We ran optB88-vdW on rev-vdW-DF2 geometries on an ordered monolayer of the amine C6H7N (R-NH2 → RNH2*, R = phenyl) on bare ZnO(10-10) in the wurtzite structure (2.39 molecules per nm², 2 per cell) (remark: not checked against measurements) and found that its SAM formation energy per molecule vs the unfunctionalized surface and gas-phase precursor (negative if exothermic) is -1.88 eV.

When an ordered monolayer of the carboxylic acid C7H6O2 (R-COOH → RCOO* + ½ H2, R = phenyl) on adsorbate-free Ag(111) surface (4.63 molecules per nm², 2 per cell) is calculated with r2SCAN+rVV10 on rev-vdW-DF2 geometries (remark: not checked against measurements), the SAM formation energy per molecule vs the unfunctionalized surface and gas-phase precursor (negative if exothermic) is -0.92 eV and the bare-substrate work function is 4.53 eV.

When an ordered monolayer of the thiol C10H5F17S (R-SH → RS* + ½ H2, R = 1H,1H,2H,2H-perfluorodecyl) on bare θ-TaN(0001), ending in Ta (3.36 molecules per nm², 1 per cell) is calculated with r2SCAN+rVV10 on rev-vdW-DF2 geometries (remark: not checked against measurements; the uncoated surface has a lower, rebuilt form), the SAM formation energy per molecule vs the unfunctionalized surface and gas-phase precursor (negative if exothermic) is -4.01 eV.

We ran rev-vdW-DF2 on an ordered monolayer of the carboxylic acid C7HF5O2 (R-COOH → RCOO* + ½ H2, R = pentafluorophenyl) on bare Al(111) (4.15 molecules per nm², 2 per cell) (remark: not checked against measurements; a thicker slab binds a little more weakly) and found that its SAM formation energy per molecule vs the unfunctionalized surface and gas-phase precursor (negative if exothermic) is -2.31 eV and its energy change per unit area on reaction of the gas with the uncoated surface (negative if energy is released) is -9.6 eV/nm².

We ran rev-vdW-DF2 on an ordered monolayer of the carboxylic acid C12H24O3 (R-COOH → RCOO* + ½ H2, R = 11-hydroxyundecyl) on adsorbate-free Ta(110) surface (4.35 molecules per nm², 1 per cell) (remark: not checked against measurements; a carboxylate has bent over, and binds through its carbon too) and found that its SAM formation energy per molecule vs the unfunctionalized surface and gas-phase precursor (negative if exothermic) is -4.24 eV and its energy change per unit area on reaction of the gas with the uncoated surface (negative if energy is released) is -18.4 eV/nm².

We ran r2SCAN+rVV10 on rev-vdW-DF2 geometries on an ordered monolayer of the sulfonic acid C10H5F17O3S (R-SO3H → RSO3* + ½ H2, R = 1H,1H,2H,2H-perfluorodecyl) on adsorbate-free Cu(100) surface (2.63 molecules per nm², 1 per cell) (remark: not checked against measurements) and found that its SAM formation energy per molecule vs the unfunctionalized surface and gas-phase precursor (negative if exothermic) is -2.56 eV and its bare-substrate work function is 4.66 eV.

We ran rev-vdW-DF2 on an ordered monolayer of the thiol C8H18S (R-SH → RS* + H*, R = octyl, H* on a surface anion) on bare (110) surface of RuO2 (5.1 molecules per nm², 2 per cell) (remark: not checked against measurements; r2SCAN+rVV10's magnetism here may be an artefact; a packing that reacted further is lower, so the layer may not last; without spin, though the layer may be magnetic) and found that its SAM formation energy per molecule vs the unfunctionalized surface and gas-phase precursor (negative if exothermic) is -2.39 eV and its energy change per unit area on reaction of the gas with the uncoated surface (negative if energy is released) is -12.2 eV/nm².

We ran r2SCAN+rVV10 on rev-vdW-DF2 geometries on an ordered monolayer of the sulfonic acid C8H18O3S (R-SO3H → RSO3* + H*, R = octyl, H* on a surface anion) on clean hexagonal La2O3(0001) slab (2.99 molecules per nm², 2 per cell) (remark: not checked against measurements; includes a rearrangement of the surface) and found that its SAM formation energy per molecule vs the unfunctionalized surface and gas-phase precursor (negative if exothermic) is -3.44 eV.

We ran BEEF-vdW on rev-vdW-DF2 geometries on an ordered monolayer of C6H6O (R-OH → RO* + H*, R = phenyl, H* on a surface anion) on bare (100) surface of MgO (3.25 molecules per nm², 2 per cell) (remark: not checked against measurements; protons moved, so the layer isn't quite the equation's product) and found that its SAM formation energy per molecule vs the unfunctionalized surface and gas-phase precursor (negative if exothermic) is -0.87 eV.

We ran optB88-vdW on rev-vdW-DF2 geometries on an ordered monolayer of the aminosilane C15H35NOSi (O-H* + R-SiMe2(NMe2) → O-SiMe2R* + HNMe2, R = 11-hydroxyundecyl) on OH-terminated α-Al2O3(0001) with a bridging OH density of 15.3 nm⁻² (2.56 molecules per nm², 2 per cell) (remark: not checked against measurements) and found that its SAM formation energy per molecule vs the unfunctionalized surface and gas-phase precursor (negative if exothermic) is -1.61 eV.

When an ordered monolayer of the silanetriol C11H26O3Si (O-H* + R-Si(OH)3 → O-Si(OH)2R* + H2O, R = undecyl) on 4H-SiC(0001), with one OH on each top Si atom (3.49 molecules per nm², 2 per cell) is calculated with rev-vdW-DF2 (remark: not checked against measurements; on the hexagonally stacked one of this polytype's two terraces; the silanes aren't cross-linked), the SAM formation energy per molecule vs the unfunctionalized surface and gas-phase precursor (negative if exothermic) is -1.28 eV and the energy change per unit area on reaction of the gas with the uncoated surface (negative if energy is released) is -4.5 eV/nm².

When an ordered monolayer of the thiol C18H38S (R-SH → RS* + ½ H2, R = octadecyl) on adsorbate-free Ru(0001) surface (5.29 molecules per nm², 1 per cell) is calculated with optB88-vdW on rev-vdW-DF2 geometries (remark: not checked against measurements), the SAM formation energy per molecule vs the unfunctionalized surface and gas-phase precursor (negative if exothermic) is -4.01 eV.

We ran r2SCAN+rVV10 on rev-vdW-DF2 geometries on an ordered monolayer of the sulfonic acid C6H6O3S (R-SO3H → RSO3* + ½ H2, R = phenyl) on adsorbate-free Co(0001) surface (3.81 molecules per nm², 2 per cell) (remark: not checked against measurements) and found that its SAM formation energy per molecule vs the unfunctionalized surface and gas-phase precursor (negative if exothermic) is -1.83 eV and its bare-substrate work function is 5.11 eV.

We ran r2SCAN+rVV10 on rev-vdW-DF2 geometries on an ordered monolayer of the amine C18H39N (R-NH2 → RNH2*, R = octadecyl) on bare GaN(10-10) (3.04 molecules per nm², 1 per cell) (remark: not checked against measurements; protons moved, so the layer isn't quite the equation's product) and found that its SAM formation energy per molecule vs the unfunctionalized surface and gas-phase precursor (negative if exothermic) is -3.62 eV.

When an ordered monolayer of the alcohol C10H5F17O (R-OH → RO* + ½ H2, R = 1H,1H,2H,2H-perfluorodecyl) on adsorbate-free Au(111) surface (2.75 molecules per nm², 1 per cell) is calculated with optB88-vdW on rev-vdW-DF2 geometries (remark: not checked against measurements; without the herringbone reconstruction), the SAM formation energy per molecule vs the unfunctionalized surface and gas-phase precursor (negative if exothermic) is -0.27 eV.

We ran r2SCAN+rVV10 on rev-vdW-DF2 geometries on an ordered monolayer of the thiol C12H23F3S (R-SH → RS* + H*, R = 12,12,12-trifluorododecyl, H* on a surface anion) on bare TiO2(110) in the rutile structure (3.92 molecules per nm², 3 per cell) (remark: not checked against measurements; sensitive to the slab's thickness; not every molecule is bonded to the surface; protons moved, so the layer isn't quite the equation's product) and found that its SAM formation energy per molecule vs the unfunctionalized surface and gas-phase precursor (negative if exothermic) is -1.73 eV.

We ran BEEF-vdW on rev-vdW-DF2 geometries on an ordered monolayer of the thiol C12H23F3S (R-SH → RS* + H*, R = 12,12,12-trifluorododecyl, H* on a surface anion) on clean monoclinic ZrO2(-111) (2.25 molecules per nm², 1 per cell) (remark: not checked against measurements) and found that its SAM formation energy per molecule vs the unfunctionalized surface and gas-phase precursor (negative if exothermic) is -1.87 eV.

We ran optB88-vdW on rev-vdW-DF2 geometries on an ordered monolayer of the sulfonic acid C8H18O3S (R-SO3H → RSO3* + H*, R = octyl, H* on a surface anion) on bare tetragonal SrTiO3(001), SrO-ended (4.95 molecules per nm², 3 per cell) (remark: not checked against measurements) and found that its SAM formation energy per molecule vs the unfunctionalized surface and gas-phase precursor (negative if exothermic) is -3.51 eV.

We ran optB88-vdW on rev-vdW-DF2 geometries on an ordered monolayer of the thiol C18H38S (R-SH → RS* + ½ H2, R = octadecyl) on bare (100) surface of TiC (5.36 molecules per nm², 1 per cell) (remark: not checked against measurements) and found that its SAM formation energy per molecule vs the unfunctionalized surface and gas-phase precursor (negative if exothermic) is -2.67 eV.

When an ordered monolayer of the phosphonic acid C4H11O3P (R-PO(OH)2 → RPO3H* + ½ H2, R = butyl) on adsorbate-free Pd(111) surface (4.36 molecules per nm², 2 per cell) is calculated with r2SCAN+rVV10 on rev-vdW-DF2 geometries (remark: not checked against measurements; r2SCAN+rVV10's magnetism here may be an artefact), the SAM formation energy per molecule vs the unfunctionalized surface and gas-phase precursor (negative if exothermic) is -1.44 eV and the bare-substrate work function is 5.34 eV.

When an ordered monolayer of the phosphonic acid C12H11O3P (R-PO(OH)2 → RPO3H* + H*, R = biphenyl-4-yl, H* on a surface anion) on bare SnO2(110) in the rutile structure (2.33 molecules per nm², 1 per cell) is calculated with rev-vdW-DF2 (remark: not checked against measurements; sensitive to the slab's thickness; protons moved, so the layer isn't quite the equation's product), the SAM formation energy per molecule vs the unfunctionalized surface and gas-phase precursor (negative if exothermic) is -4.18 eV and the energy change per unit area on reaction of the gas with the uncoated surface (negative if energy is released) is -9.7 eV/nm².

We ran BEEF-vdW on rev-vdW-DF2 geometries on an ordered monolayer of the phosphonic acid C4H11O3P (R-PO(OH)2 → RPO3H* + ½ H2, R = butyl) on bare Ti(0001) (3.37 molecules per nm², 1 per cell) (remark: not checked against measurements; r2SCAN+rVV10's magnetism here may be an artefact; a packing that reacted further is lower, so the layer may not last; without spin, though the layer may be magnetic) and found that its SAM formation energy per molecule vs the unfunctionalized surface and gas-phase precursor (negative if exothermic) is -3.66 eV.

When an ordered monolayer of C6H6O (R-OH → RO* + ½ H2, R = phenyl) on bare (100) surface of TiN (3.74 molecules per nm², 1 per cell) is calculated with BEEF-vdW on rev-vdW-DF2 geometries (remark: not checked against measurements), the SAM formation energy per molecule vs the unfunctionalized surface and gas-phase precursor (negative if exothermic) is -1.42 eV and the bare-substrate work function is 3.15 eV.

We ran BEEF-vdW on rev-vdW-DF2 geometries on an ordered monolayer of the sulfonic acid C12H26O3S (R-SO3H → RSO3* + ½ H2, R = dodecyl) on bare Ni(111) (3.85 molecules per nm², 1 per cell) (remark: not checked against measurements) and found that its SAM formation energy per molecule vs the unfunctionalized surface and gas-phase precursor (negative if exothermic) is -1.22 eV and its bare-substrate work function is 5.28 eV.

We ran r2SCAN+rVV10 on rev-vdW-DF2 geometries on an ordered monolayer of the phosphonic acid C6H2F5O3P (R-PO(OH)2 → RPO3H* + ½ H2, R = pentafluorophenyl) on adsorbate-free Rh(111) surface (3.22 molecules per nm², 2 per cell) (remark: not checked against measurements) and found that its SAM formation energy per molecule vs the unfunctionalized surface and gas-phase precursor (negative if exothermic) is -2.23 eV and its bare-substrate work function is 5.24 eV.

When an ordered monolayer of the alcohol C10H5F17O (R-OH → RO* + H*, R = 1H,1H,2H,2H-perfluorodecyl, H* on a surface anion) on bare (10-10) surface of AlN (3.24 molecules per nm², 1 per cell) is calculated with r2SCAN+rVV10 on rev-vdW-DF2 geometries (remark: not checked against measurements), the SAM formation energy per molecule vs the unfunctionalized surface and gas-phase precursor (negative if exothermic) is -4.16 eV.

When an ordered monolayer of the carboxylic acid C7H6O2 (R-COOH → RCOO* + H*, R = phenyl, H* on a surface anion) on bare Ga2O3(010) in its β phase (2.91 molecules per nm², 2 per cell) is calculated with r2SCAN+rVV10 on rev-vdW-DF2 geometries (remark: not checked against measurements; the uncoated surface has a lower, rebuilt form), the SAM formation energy per molecule vs the unfunctionalized surface and gas-phase precursor (negative if exothermic) is -3.20 eV.

When an ordered monolayer of the alkene C9H10 (Si-H* + R-CH=CH2 → Si-CH2CH2R*, R = benzyl) on Si(111):H (1 H per topmost Si) (5.21 molecules per nm², 2 per cell) is calculated with r2SCAN+rVV10 on rev-vdW-DF2 geometries (remark: not checked against measurements), the SAM formation energy per molecule vs the unfunctionalized surface and gas-phase precursor (negative if exothermic) is -1.52 eV.

We ran r2SCAN+rVV10 on rev-vdW-DF2 geometries on an ordered monolayer of the thiol C11H25NS (R-SH → RS* + ½ H2, R = 11-aminoundecyl) on adsorbate-free Mo(110) surface (4.77 molecules per nm², 1 per cell) (remark: not checked against measurements) and found that its SAM formation energy per molecule vs the unfunctionalized surface and gas-phase precursor (negative if exothermic) is -3.60 eV and its bare-substrate work function is 4.76 eV.

We ran r2SCAN+rVV10 on rev-vdW-DF2 geometries on an ordered monolayer of the phosphonic acid C8H19O3P (R-PO(OH)2 → RPO3H* + ½ H2, R = octyl) on adsorbate-free Re(0001) surface (3.81 molecules per nm², 1 per cell) (remark: not checked against measurements) and found that its SAM formation energy per molecule vs the unfunctionalized surface and gas-phase precursor (negative if exothermic) is -3.09 eV and its bare-substrate work function is 5.18 eV.

We ran r2SCAN+rVV10 on rev-vdW-DF2 geometries on an ordered monolayer of the phosphonic acid C12H27O3P (R-PO(OH)2 → RPO3H* + ½ H2, R = dodecyl) on bare Nb(110) (3.72 molecules per nm², 2 per cell) (remark: not checked against measurements) and found that its SAM formation energy per molecule vs the unfunctionalized surface and gas-phase precursor (negative if exothermic) is -4.30 eV and its bare-substrate work function is 4.68 eV.

When an ordered monolayer of the carboxylic acid C9H18O2 (R-COOH → RCOO* + ½ H2, R = octyl) on bare Pt(111) (4.28 molecules per nm², 2 per cell) is calculated with BEEF-vdW on rev-vdW-DF2 geometries (remark: not checked against measurements), the SAM formation energy per molecule vs the unfunctionalized surface and gas-phase precursor (negative if exothermic) is -0.45 eV and the bare-substrate work function is 5.92 eV.